Calculated properties

Calculations on an O atom (bonded to 3 In; 2.54 Å from the defect) at an O vacancy holding two H (charge +2; as one H on metal and a hydroxyl; the missing O was bonded to 3 In; nearest metals In at 1.9 Å, In at 2.2 Å, In at 2.7 Å, In at 3.1 Å and In at 3.3 Å) in amorphous In-Zn mixed oxide with a molar In-to-Zn ratio of 5:1 with HSE06 on r²SCAN geometries (remark: such values missed their lab check; a learned potential made the glass) yield a C_Q(¹⁷O) of 3.26 MHz.
Calculations on an O atom (bonded to 3 Ga; 3.17 Å from the defect) at an O vacancy (charge +2; the missing O was bonded to 2 Ga and 1 Zn; nearest metals Ga at 2.0 Å, Ga at 2.4 Å, Zn at 2.9 Å, Ga at 3.0 Å and Zn at 3.7 Å) in amorphous Ga-Zn mixed oxide with a molar Ga-to-Zn ratio of 2:1 with r2SCAN (remark: such values missed their lab check; a learned potential made the glass; includes a lasting rearrangement of the glass) yield a C_Q(¹⁷O) of 5.05 MHz and a quadrupole asymmetry parameter η of 0.25.
With HSE06 on r²SCAN geometries, we obtain for an O atom (bonded to 2 In and 1 Ga at 1.81 to 2.13 Å) in amorphous In-Ga-Zn oxide (In:Ga:Zn = 1:1:2) (defect-free, quenched sample 7) (remark: such values missed their lab check; a learned potential made the glass) a C_Q(¹⁷O) of 4.60 MHz.
Calculations on an O atom (bonded to 3 Ga; 3.76 Å from the defect) at interstitial H (charge +1; as a hydroxyl; nearest metals Ga at 2.4 Å, Ga at 2.4 Å, Zn at 2.6 Å, Zn at 2.7 Å and In at 2.8 Å) in amorphous In-Ga-Zn oxide (In:Ga:Zn = 1:2:1) with LAK on r²SCAN geometries (remark: such values missed their lab check; a learned potential made the glass) yield a C_Q(¹⁷O) of 5.95 MHz.
Calculations on an O atom (bonded to 2 Ga; to 2 Ga and 1 Zn without the defect; 1.48 Å from the defect) at interstitial H (charge -1; as a hydroxyl; nearest metals Zn at 2.5 Å, Ga at 2.5 Å, Ga at 2.6 Å, Ga at 2.6 Å and Ga at 2.8 Å) in amorphous Ga-Zn oxide (Ga:Zn = 5:1) with LAK on r²SCAN geometries (remark: such values missed their lab check; a learned potential made the glass; metals trap two of the electrons) yield a C_Q(¹⁷O) of -4.96 MHz.
With r2SCAN, we obtain for an O atom (bonded to 3 Ga and 1 Zn; to 2 Ga and 1 Zn without the defect; 3.31 Å from the defect) at an O vacancy (charge 0; the missing O was bonded to 1 In and 2 Ga; nearest metals Ga at 1.8 Å, In at 1.8 Å, Ga at 2.8 Å, Ga at 3.3 Å and Zn at 3.3 Å) in a-In–Ga–Zn–O with cation ratio In:Ga:Zn = 1:3:2 (remark: such values missed their lab check; a learned potential made the glass) a C_Q(¹⁷O) of -3.52 MHz and a quadrupole asymmetry parameter η of 0.84.
Calculations on an O atom (bonded to 3 Ga at 1.87 to 1.88 Å) in amorphous In-Ga oxide (In:Ga = 1:5) (defect-free, quenched sample 4) with r2SCAN (remark: such values missed their lab check; a learned potential made the glass) yield a C_Q(¹⁷O) of 6.55 MHz and a quadrupole asymmetry parameter η of 0.27.
Calculations on an O atom (bonded to 4 In; 3.46 Å from the defect) at an O vacancy (charge +2; the missing O was bonded to 4 In; nearest metals In at 2.2 Å, In at 2.4 Å, In at 2.5 Å, In at 2.5 Å and In at 3.0 Å) in a-In–Ga–Zn–O with cation ratio In:Ga:Zn = 3:2:1 with r2SCAN (remark: such values missed their lab check; a learned potential made the glass) yield a C_Q(¹⁷O) of -2.38 MHz and a quadrupole asymmetry parameter η of 0.77.
With HSE06 on r²SCAN geometries, we obtain for an O atom (bonded to 1 In and 2 Ga; 3.02 Å from the defect) at an O vacancy (charge +2; the missing O was bonded to 2 In, 1 Ga and 1 Zn; nearest metals Zn at 2.0 Å, Ga at 2.5 Å, In at 2.6 Å, In at 2.7 Å and Ga at 2.8 Å) in amorphous In-Ga-Zn oxide (In:Ga:Zn = 2:1:2) (remark: such values missed their lab check; a learned potential made the glass) a C_Q(¹⁷O) of 5.54 MHz.
Calculations on an O atom (bonded to 1 In and 3 Zn at 1.93 to 2.14 Å) in a-In–Ga–Zn–O with cation ratio In:Ga:Zn = 2:1:3 (defect-free, quenched sample 5) with r2SCAN (remark: such values missed their lab check; a learned potential made the glass) yield a C_Q(¹⁷O) of -1.54 MHz and a quadrupole asymmetry parameter η of 0.47.
With HSE06 on r²SCAN geometries, we obtain for an O atom (bonded to 4 In; 3.96 Å from the defect) at interstitial H (charge +1; as a hydroxyl; nearest metals Ga at 2.5 Å, In at 2.6 Å, In at 2.9 Å, In at 3.0 Å and In at 3.1 Å) in amorphous In-Ga mixed oxide with a molar In-to-Ga ratio of 3:1 (remark: such values missed their lab check; a learned potential made the glass) a C_Q(¹⁷O) of 2.59 MHz.
With LAK on r²SCAN geometries, we obtain for an O atom (bonded to 1 In, 1 Ga and 1 Zn; 3.67 Å from the defect) at interstitial H (charge +1; as a hydroxyl; nearest metals Ga at 2.4 Å, Zn at 2.6 Å, In at 2.7 Å, Ga at 3.2 Å and Zn at 3.3 Å) in a-InGaZnO₄ at a low density of 4.75 g/cm³ (remark: such values missed their lab check; a learned potential made the glass; includes a lasting rearrangement of the glass) a C_Q(¹⁷O) of 3.92 MHz.
With r2SCAN, we obtain for an O atom (bonded to 1 In and 3 Zn; 3.15 Å from the defect) at an O vacancy with one H 2.7 Å away (charge -1; as H on metal; the missing O was bonded to 4 Zn; the metals nearest to the vacant site are Zn at 1.6 Å, Zn at 1.7 Å, Zn at 1.7 Å, Zn at 2.8 Å and Zn at 3.1 Å) in amorphous In-Zn mixed oxide with a molar In-to-Zn ratio of 1:5 (remark: such values missed their lab check; a learned potential made the glass; metals trap two of the electrons, and in HSE06 such forms are almost never as stable as charge +1) a C_Q(¹⁷O) of 1.26 MHz and a quadrupole asymmetry parameter η of 0.87.
Calculations on an O atom (bonded to 2 In and 2 Zn; 3.87 Å from the defect) at an O vacancy with one H 3.4 Å away (charge -1; as H on metal; the missing O was bonded to 3 In and 1 Zn; the metals nearest to the vacant site are Zn at 1.6 Å, In at 1.9 Å, In at 1.9 Å, In at 2.8 Å and In at 3.4 Å) in amorphous In-Zn mixed oxide with a molar In-to-Zn ratio of 1:1 with HSE06 on r²SCAN geometries (remark: such values missed their lab check; a learned potential made the glass; it may ionize in a larger cell; metals trap two of the electrons, and in HSE06 such forms are almost never as stable as charge +1) yield a C_Q(¹⁷O) of 4.12 MHz.
With LAK on r²SCAN geometries, we obtain for an O atom (bonded to 3 In and 1 Zn; 3.27 Å from the defect) at interstitial H (charge -1; as H on metal; nearest metals Zn at 1.6 Å, Zn at 2.2 Å, Zn at 2.7 Å, In at 2.8 Å and Zn at 3.0 Å) in amorphous In-Zn mixed oxide with a molar In-to-Zn ratio of 2:1 (remark: such values missed their lab check; a learned potential made the glass; usually not the lowest form at this charge; includes a lasting rearrangement of the glass; the sign means little, as η is near 1) a C_Q(¹⁷O) of -1.82 MHz.
Calculations on an O atom (bonded to 2 In and 1 Ga at 1.86 to 2.15 Å) in amorphous In-Ga mixed oxide with a molar In-to-Ga ratio of 2:1 (defect-free, quenched sample 3) with HSE06 on r²SCAN geometries (remark: such values missed their lab check; a learned potential made the glass) yield a C_Q(¹⁷O) of 6.40 MHz.
Calculations on an O atom (bonded to 2 In and 1 Ga; 3.95 Å from the defect) at interstitial H (charge -1; as a hydroxyl; nearest metals In at 2.5 Å, In at 2.5 Å, In at 2.5 Å, Ga at 2.9 Å and Ga at 3.1 Å) in amorphous In-Ga oxide (In:Ga = 1:2) with HSE06 on r²SCAN geometries (remark: such values missed their lab check; a learned potential made the glass; metals trap two of the electrons, and in HSE06 such forms are almost never as stable as charge +1; includes a lasting rearrangement of the glass) yield a C_Q(¹⁷O) of 5.93 MHz.
With HSE06 on r²SCAN geometries, we obtain for an O atom (bonded to 3 Ga at 1.84 to 1.97 Å) in a-In–Ga–Zn–O with cation ratio In:Ga:Zn = 1:4:1 (defect-free, quenched sample 7) (remark: such values missed their lab check; a learned potential made the glass) a C_Q(¹⁷O) of 4.89 MHz.
Calculations on an O atom (bonded to 1 In and 2 Ga; to 2 In and 2 Ga without the defect; 3.19 Å from the defect) at an O vacancy (charge +2; the missing O was bonded to 3 In; nearest metals In at 2.2 Å, In at 2.4 Å, In at 2.7 Å, Ga at 2.8 Å and Zn at 3.3 Å) in a-In–Ga–Zn–O with cation ratio In:Ga:Zn = 2:3:1 with r2SCAN (remark: such values missed their lab check; a learned potential made the glass) yield a C_Q(¹⁷O) of 4.70 MHz and a quadrupole asymmetry parameter η of 0.64.
Calculations on an O atom (bonded to 2 Ga and 1 Zn; to 1 Ga and 2 Zn without the defect; 3.66 Å from the defect) at an O vacancy (charge +2; the missing O was bonded to 4 Zn; nearest metals Zn at 2.3 Å, Zn at 2.5 Å, Zn at 2.7 Å, Zn at 2.7 Å and Ga at 3.3 Å) in amorphous Ga-Zn mixed oxide with a molar Ga-to-Zn ratio of 1:1 with r2SCAN (remark: such values missed their lab check; a learned potential made the glass) yield a C_Q(¹⁷O) of 3.92 MHz and a quadrupole asymmetry parameter η of 0.35.
Calculations on an O atom (bonded to 2 In and 1 Ga; 3.15 Å from the defect) at an O vacancy holding one H (charge +1; as H on metal; the missing O was bonded to 3 In; nearest metals In at 2.1 Å, In at 2.2 Å, In at 2.9 Å, In at 3.7 Å and In at 3.7 Å) in a-In–Ga–Zn–O with cation ratio In:Ga:Zn = 4:1:1 with HSE06 on r²SCAN geometries (remark: such values missed their lab check; a learned potential made the glass) yield a C_Q(¹⁷O) of 4.29 MHz.
Calculations on an O atom (bonded to 2 Ga and 1 Zn at 1.83 to 1.95 Å) in a-In–Ga–Zn–O with cation ratio In:Ga:Zn = 1:3:6 (defect-free, quenched sample 5) with HSE06 on r²SCAN geometries (remark: such values missed their lab check; a learned potential made the glass) yield a C_Q(¹⁷O) of 5.32 MHz.
With LAK on r²SCAN geometries, we obtain for an O atom (bonded to 3 In and 1 Zn; 3.93 Å from the defect) at an O vacancy (charge 0; the missing O was bonded to 4 Zn; nearest metals Zn at 1.6 Å, Zn at 1.7 Å, Zn at 1.8 Å, Zn at 2.4 Å and Zn at 3.4 Å) in amorphous In-Zn mixed oxide with a molar In-to-Zn ratio of 1:2 (remark: such values missed their lab check; a learned potential made the glass) a C_Q(¹⁷O) of -1.84 MHz.
With HSE06 on r²SCAN geometries, we obtain for an O atom (bonded to 3 Ga; 2.06 Å from the defect) at interstitial H (charge +1; as a hydroxyl; nearest metals Ga at 2.4 Å, Ga at 2.4 Å, Ga at 2.8 Å, Ga at 3.0 Å and Ga at 3.3 Å) in amorphous Ga2O3 (remark: such values missed their lab check; a learned potential made the glass) a C_Q(¹⁷O) of 5.64 MHz.